crystal; space group; functional; calculated band gap Eg [eV]
monoclinic Mg2Zn8Se2TeS7; Pm; RS-DDH; 2.2